Simulation summary

Within PBEsol, the (110) surface of Ca6Mg23 in Fm-3m is found to have an E_surf of 0.7 J m-2.

Within r2SCAN, Ta5W17GeSb in P4mm is found to have a volume per atom of 17 Å³ per atom.

Within r2SCAN, Zr2CO in R-3m is found to have a net spin moment of 0.0 μ_B/atom.

Within r2SCAN, Fe14Cu3Al10Si in Pmm2 is found to have a max. atomic moment of 2.79 Bohr magnetons, a magnetization of 0.00 T and an absolute DOS spin polarization at EF of 0.00 %.

Within r2SCAN, TaVN in P4/nmm is found to have an enthalpy of formation of -1.0 eV/atom.

NiV2O6 in Pmma was studied in HSE06, where its theoretical minimum direct band gap equals 3.59 eV, its theoretical density equals 3.65 g/cc and its energy relative to the most stable decomposition products equals 29 meV/atom.

Within the study of adsorption in HSE06+D4 (starting from r2SCAN's structures), a (102)-oriented CuZn2BS4 surface in I-42m (slab: large) is found to have a HSE06-D4 adsorption energy of CO of -0.71 eV.

Within r2SCAN, ZrCo2Be2 in C2/m is found to have an enthalpy of formation of -0.2 eV/atom.

Within r2SCAN, a (111)-oriented Zr5Pt2In4 surface in Pnma is found to have an E_surf of 1.5 J m-2.

Cu3TaTe4 in P3m1 was studied in r2SCAN+rVV10, where its theoretical density equals 7.74 g/cc, its energy relative to the most stable decomposition products equals 199 meV/atom, its energy of cohesion equals 3.94 eV/atom and its Fermi-level density of states equals 0.48 per eV per atom.

Sr3PbSe3S in Pm-3m was studied in DD-RSH-CAM with spin-orbit coupling, where its theoretical DD-RSH-CAM minimum direct gap minus fundamental gap equals 0.00 eV.

Zr15O8 in P31m was studied in r2SCAN, where its enthalpy of formation equals -2.0 eV/atom.

Within r2SCAN+U, AgMo2O7 in P-421m is found to have a net spin moment of 0.0 μ_B/atom.

a (10-1)-oriented Fe4AsP3 surface in Pm was studied in RPBE, where its adsorption energy of atomic hydrogen at the GGA-RPBE level equals -0.34 eV.

Pd4Sn in R-3m was studied in r2SCAN, where its enthalpy of formation equals -0.4 eV/atom.

a (001)-oriented LiCa7Mg16F48 surface in P1 was studied in r2SCAN, where its E_surf equals 0.7 J m-2.

Within r2SCAN, Mg3Ni20B6 in Fm-3m is found to have a net spin moment of 0.0 μ_B/atom.

Within r2SCAN, the (100) surface of MoNiP6 in C2/m is found to have an E_surf of 0.7 J m-2.

a (211)-oriented pyrochlore Gd2Sn2O7 surface was studied in r2SCAN (remark: may be polar), where its E_surf equals 1.9 J m-2.

Within r2SCAN, Sn7Ge15IrO44(AsO4) in P1 is found to have a theoretical bandgap of 0.8 eV.

Within r2SCAN+rVV10, BaTeCl in Cmce is found to have a volume per atom of 36 Å³ per atom.

B2AsPS6 in R3 was studied in r2SCAN+rVV10, where its theoretical bandgap equals 2.5 eV.

a (100)-oriented Cu3AsS4 surface in Pmn21 was studied in r2SCAN+rVV10, where its E_surf equals 0.5 J m-2.

Within r2SCAN, β-PbO in Pbcm is found to have a theoretical density of 9.04 g/cc, an energy relative to the most stable decomposition products of 10 meV/atom and an energy of cohesion of 4.04 eV/atom. Experiment gives it a density of 9.71 g/cm³ (orthorhombic) and a cohesive energy of 3.4134 eV per atom (yellow, 0 K).

LiGdSi2N4 in Pc was studied in HSE06, where its theoretical bandgap equals 4.6 eV.

Within r2SCAN+rVV10, TlVO3 in P21/m is found to have a theoretical density of 6.24 g/cc and an energy of cohesion of 5.27 eV/atom. Experimentally, TlVO3 (Pbcm) has a density of 6.09 g/cm³ (290 K).

AgPd7O12 in P2/m was studied in r2SCAN, where its max. atomic moment equals 0.18 Bohr magnetons, its magnetization equals 0.03 T, its absolute DOS spin polarization at EF equals 22 % and its ferromagnetic stabilization energy relative to the lowest competing magnetic order equals 6 meV per magnetic atom.

Within r2SCAN, a (102)-oriented YB2C2 surface in P4/mbm is found to have an E_surf of 1.9 J m-2.

Within r2SCAN+rVV10, LiCuGaAlS4 in I-4 is found to have an enthalpy of formation of -1.1 eV/atom.

Tl4HfSe4 in P-1 was studied in r2SCAN+rVV10, where its modulus of elasticity in shear equals 14 GPa and its elastic modulus (E) equals 36 GPa.

a (010)-oriented CsRe2O6 surface in Cmmm was studied in r2SCAN, where its E_vac − EF equals 1.4 eV.

Within PBEsol, Au4Ti11N8 in R-3m is found to have a modulus of elasticity in shear of 103 GPa and an elastic modulus (E) of 268 GPa.